DFT results

Task: estimate the DFT (r2SCAN) result for a complex of a gallium-on-zirconium substitution and a niobium-on-zirconium substitution in m-zirconia (charge 0) (remark: such values missed their lab check).
Answer: defect-induced change in the 1s binding energy of one oxygen atom 1.0 Å from the center of the defect (initial-state model, relative to the perfect crystal) 0.25 eV, defect-induced change in the 1s binding energy of one oxygen atom 1.6 Å from the center of the defect (initial-state model, relative to the perfect crystal) -0.08 eV, initial-state ΔEB(O 1s), defective minus perfect crystal, for a single atom 2.5 Å from the defect centre (lower signed value of 2 site types there) -0.07 eV, initial-state ΔEB(O 1s) w.r.t. perfect crystal (one atom at r = 2.5 Å from defect center, higher-valued of 2 site types at this r) 0.58 eV, defect-induced change in the 1s binding energy of one oxygen atom 2.7 Å from the center of the defect (initial-state model, relative to the perfect crystal) -0.20 eV and defect-induced change in the 1s binding energy of one oxygen atom 2.9 Å from the center of the defect (initial-state model, relative to the perfect crystal) -0.07 eV

Q: What does r2SCAN molecular dynamics give for the recoil ejection of AlCl from the surface of initially bare Al(110), then modified (added Cl: 13.3 per nm²) (kick along the outward normal to the group fragment of 1 Al and 1 Cl as a whole with ligands that it shared with its neighbours, which has 6 Al-Al and 1 Cl-Al bonds to the surface and whose Al lies 5.69 Å below the highest atom, 0.90 nm² cell at 0 K, one trajectory after a recoil of 6.039 eV) (remark: may be off, as the trajectory didn't conserve energy well)?
A: The polar emission angle of Al₄Cl₁₀ on clearing the surface is 45 deg, the E_trans,∥(Al₄Cl₁₀) on clearing the surface is 0.23 eV, the rotational and vibrational kinetic energy of Al₄Cl₁₀ on leaving the surface is 1.19 eV, the Ek(slab) when the Al₄Cl₁₀ gets clear of the surface is 0.39 eV and the max atomic displacement (slab atoms, at the time of Al₄Cl₁₀ escape) is 1.02 Å.

Q: What does r2SCAN+rVV10 give for the band of the antisymmetric C-H stretch of CH2 bonded to Al and C (mixed with the antisymmetric C-H stretch of CH3 bonded to C; one mode per cell) at the reacting site after the step O-H* + AlEt3 → O-AlEt2* + C2H6 on hydroxylated monoclinic HfO₂(1̄11) with terminal and bridging OH densities of 2.3 and 2.3 nm⁻² respectively (1.3 nm² cell) (remark: the product may have lower forms)?
A: The mean length of the bonds involved in the stretch is 1.099 Å, the Cartesian harmonic force constant k coupling the two atoms along their bond is 28.7 eV/Å² and the share of the assigned vibration in the band is 58 %.

Task: estimate the r2SCAN on HSE06 geometries result for Tc on C's site in C [Fd-3m] (charge 0, spin 1/2, about D2d symmetry, nucleus: C with 4 C at 1.52 to 1.55 Å, 3.92 Å from the atom with the most spin, mean of 4 alike).
Answer: ∫(ρ↑ − ρ↓) dV over the atom's Voronoi cell 0.005 electrons

Q: What does HSE06 on r2SCAN geometries give for an O atom (bonded to 1 In and 2 Ga; 3.09 Å from the defect) at an O vacancy (charge +2; the missing O was bonded to 1 In and 2 Ga; nearest metals Ga at 2.1 Å, In at 2.2 Å, Ga at 2.6 Å, Ga at 2.8 Å and In at 3.6 Å) in amorphous ternary oxide containing indium and gallium in a mole ratio of 2 to 1 (remark: such values missed their lab check; a learned potential made the glass; includes a lasting rearrangement of the glass)?
A: The ¹⁷O C_Q is 6.25 MHz.

Task: estimate the RPBE//rev-vdW-DF2 result for the bond-breaking step N₂O* → N₂* + O* on oxygen-precovered molybdenum (110), 10.7 O nm⁻² (1.12 nm² cell) (remark: the layer rearranges into a higher form than its reference, and a lower one may exist; an adsorbed state may be short-lived; it may split as it lands; the layer has a lower arrangement that the search missed).
Answer: reaction barrier measured from the adsorbed reactant 0.13 eV

Q: What does DFT (r2SCAN) give for the Ru_Cu substitutional defect at the Σ5(310)[001] STGB in fcc Cu (one Ru atom per 0.20 nm² of boundary, pulled along its normal at 0 K with the lateral lattice held, 40-site bicrystal 3.6 Å across at its narrowest with boundaries 12 Å apart)?
A: The largest atomic magnetic moment (at the highest normal stress) is 1.9 μB.

Task: estimate the ωB97X-D3(BJ) result for gaseous TeMe(OSiMe3) (name: methyl(trimethylsiloxo)tellurium).
Answer: distance from central Te to ligand C 2.111 Å, d(Te–O) 1.951 Å and C-Te-O bond angle 95 deg

Q: What does r2SCAN+rVV10 give for the etch step (*Ge)(*GeF)(*Si)SiF + H(g) → (*GeF)(*Si)SiHF + *Ge• (H• breaking the Si-Ge back bond, from the Si side) on dimerized Si₀.₅Ge₀.₅(100)-(2×1) with all dimer atoms singly capped by fluorine (at a site with one Si that starts bonded to F at 1.59, Si at 2.35, Ge at 2.39 and Ge at 2.47 Å, whose 2.39 Å bond breaks, 1.22 nm² cell) (remark: this method missed its lab check on barriers; for an etchant aimed at that atom, though a free one may go elsewhere; no saddle was found; one random arrangement of the alloy; semilocal DFT tends to lower or remove radicals' barriers)?
A: The energy barrier measured from the path's initial state is 0.00 eV.

Task: estimate the DD-PBE0 on HSE06 geometries result for a complex of a nitrogen-on-oxygen substitution and a zinc-on-aluminum substitution in sapphire (alumina) (charge +1, spin 1/2, about C1 symmetry, nucleus: N with 1 O at 1.42 Å, 2 Al at 1.94 to 2.03 Å and 1 Zn at 2.22 Å, part of the defect and with the most spin) (remark: this charge is never the stable one).
Answer: a_iso(¹⁴N) 32.7 MHz, dipolar hyperfine coupling T of ¹⁴N (A∥ = A_iso + 2T) 39.6 MHz, ¹⁴N nuclear quadrupole coupling constant -7.61 MHz and ∫(ρ↑ − ρ↓) dV over the atom's Voronoi cell 0.738 electrons

Task: estimate the optB88-vdW//rev-vdW-DF2 result for the reaction Rh(CH2CHCHCH2)(Cp)* → Rh(CH2CHCCH2)(Cp)* + H* on Rh(111) precovered with 5.7 NH per nm² (1.57 nm² cell) (remark: the same calculation in rev-vdW-DF2 missed its lab check on clean surfaces' barriers; an adsorbate's ring lies on the surface, and has nearly left its metal; an adsorbed state may be short-lived).
Answer: reaction barrier measured from the adsorbed reactant 1.38 eV

Task: estimate the HSE06 on r2SCAN+rVV10 geometries result for polar orthorhombic (Pca21) Hf0.5Zr0.5O2 with Sc on 3.12% of the cation sites and P on 3.12% of the cation sites (stress-free, one quasi-random Hf15Zr15ScPO64 cell, uniform polarization reversal with oxygen crossing the cation planes, through Pbcm).
Answer: theoretical band gap (at the transition state) 5.28 eV

Q: What does DFT (r2SCAN) give for a Zn atom (bonded to 4 O; 3.47 Å from the defect) at an O vacancy holding one H (charge +1; as H on metal; the missing O was bonded to 1 In and 3 Zn; nearest metals Zn at 2.1 Å, Zn at 2.2 Å, Zn at 2.4 Å, In at 2.4 Å and Zn at 3.1 Å) in amorphous ternary oxide containing indium and zinc in a mole ratio of 1 to 5 (remark: not checked against measurements; a learned potential made the glass; without the cell's charged background, about 0.2 eV higher per unit of positive charge; with the core hole its sign may differ)?
A: The Zn 1s BE shift (initial state only) vs. mean Zn BE of the defect-free film is -0.52 eV and the initial-state ΔBE(Zn 1s) vs. the same atom without the defect is -0.41 eV.

Task: estimate the r2SCAN+rVV10//rev-vdW-DF2 result for the bond scission of adsorbed CHCHNCH that gives CHCHN* and CH* on the Al-terminated (100) surface of NiAl (remark: not checked against measurements).
Answer: surface reaction energy ΔE, each adsorbate in its own cell -1.29 eV

Task: estimate the DFT (r2SCAN) result for Ta replacing Al at the (112)[11̄0] STGB in θ-CuAl₂ (one solute atom per 0.83 nm²) (remark: not checked against measurements; the fracture surfaces are metastable).
Answer: solute-induced change in the work of separation per solute atom in the Rice-Wang model, lowest-energy site on either fracture surface (negative = embrittling) 0.29 eV, ΔW_sep (solute at its lowest-energy fracture-surface site) 0.06 J/m² and free surface segregation energy E_seg (bulk CuAl₂ substitutional reference, solute in its lowest-energy site on either fracture surface, exothermic negative) -0.21 eV

Q: What does DD-RSH-CAM give for a strontium-on-aluminum substitution in Ga₃AlP₄ [P4̄3m] (an ordered alloy) (remark: this method missed its lab check)?
A: The highest stable charge state is 1 e and the lowest stable charge state q is -1 e.